Crystal & Space group & Method & Result \\
\hline
LaPd3Sb2 & C2/m, No. 12 & r2SCAN & Pd–Sb nearest-neighbor distance 2.59 angstrom; La–Pd nearest-neighbor distance 3.35 angstrom; La–Sb nearest-neighbor distance 3.35 angstrom \\
Ti3Zn5 & I4/mmm, No. 139 & r2SCAN & average QTAIM atomic volume of Ti 11.9 Å³; average QTAIM atomic volume of Zn 16.9 Å³ \\
Bi4InSe7 & P-3m1, No. 164 & r2SCAN+rVV10 & resistivity–mean free path product along the worst axis 175 ×10⁻¹⁶ Ω m² \\
LaPd4GaAl2 & R-3m, No. 166 & r2SCAN & number of 4s electrons per gallium atom in filled states 1.1; Ga 4s-band center vs. EF (occupied states) -7.68 eV; number of 4p electrons per gallium atom in filled states 2.2; Ga 4p-band center vs. EF (occupied states) -4.61 eV; number of 3p electrons per aluminum atom in filled states 2.1; Al 3p-band center vs. EF (occupied states) -3.27 eV \\
HfZrGe2O8 & I-4m2, No. 119 & r2SCAN & elastic constant C11 383 GPa; elastic constant C12 83.1 GPa; elastic constant C13 148 GPa; elastic constant C33 454 GPa; elastic constant C44 93.2 GPa; elastic constant C66 41.5 GPa \\
Rh3Cu5 & R-3m & r2SCAN & local magnetic moment on Rh 0.30 Bohr magnetons \\
Cs2Hg3CdF12 & R-3m, No. 166 & r2SCAN & EFG Vzz (Cs) -1.03 ×10²¹ V/m²; EFG asymmetry parameter η at the Cs site 0.00; Cs quadrupolar coupling constant CQ (absolute value) 0.085 MHz; frequency of the uppermost Cs NQR line 0.018 MHz; EFG Vzz (Cd) 4.06 ×10²¹ V/m²; EFG asymmetry parameter η at the Cd site 0.00 \\
HgInNpI6 & P312, No. 149 & r2SCAN+U & mean Bader charge on mercury atoms 0.00 e; mean Bader charge on indium atoms 1.23 e; mean Bader charge on neptunium atoms 1.86 e; mean Bader charge on iodine atoms -0.51 e \\